Simulation summary

Q: What does r²SCAN+rVV10 on rescaled rev-vdW-DF2 geometries give for a layer of atomic O on the Ni-terminated δ-Ni2Si(100) surface (axes b < a < c, 9.6 O atoms/nm²) (remark: the same calculation in rev-vdW-DF2 missed its lab check on pure metals; the clean slab may be magnetic; metastable, as a structure with another adatom moved lies lower)?
A: The mean adsorption energy per O atom (O taken from gaseous H2O minus H2, negative if exothermic) is 0.07 eV.

Q: What does DFT (PBEsol) give for beta-AgLi (Pm-3m, no. 221) (remark: not checked against measurements)?
A: The Fermi surface area (both spin channels included) is 32.8 Å⁻², the mean Fermi velocity v_F is 11.3 ×10⁵ m/s and the DOS at E_F is 0.299 states/(eV atom).

Q: What does LAK on r²SCAN geometries give for an O atom (bonded to 3 Ga; 2.55 Å from the defect) at interstitial H (charge +1; as a hydroxyl; nearest metals Zn at 2.2 Å, Ga at 2.4 Å, Zn at 2.6 Å, Zn at 2.7 Å and In at 2.7 Å) in amorphous InGaZnO4 generated with a cooling rate of 270 K/ps (remark: such values missed their lab check; a learned potential made the glass)?
A: The nuclear quadrupole coupling constant C_Q of ¹⁷O is 4.05 MHz.

Q: What does DFT (PBEsol) give for the band of the scissor of AsH2 bonded to Si (one mode per cell) at the reacting site after the step AsH3(g) → AsH2* + H* (at the two atoms of one dimer (bare Si and bare Si)) on clean Si0.5Ge0.5(001)-2×1 (lateral cell size 2.5 nm²) (remark: not checked against measurements; the product may have lower forms)?
A: The absolute IR intensity A per cell (E-field perpendicular to the surface) is 1.2 km/mol.